triclinic PtSnBr6Cl2 [P1] / DFT-HSE06 / theoretical lowest direct bandgap: 2.32 eV
trigonal AgY2PSe2 [P-3m1] / DFT-HSE06 / theoretical lowest direct bandgap: 2.18 eV
nine-layer rhombohedral BaRuO3 / DFT-r2SCAN / theoretical lowest direct bandgap: 0.46 eV
tetragonal NaAlTe2 (sodium aluminum telluride) [I4/mcm] / DFT-HSE06 / theoretical lowest direct bandgap: 2.07 eV / mass per unit volume: 4.35 g/cm3 / energy above the convex hull of competing phases: 14 meV/atom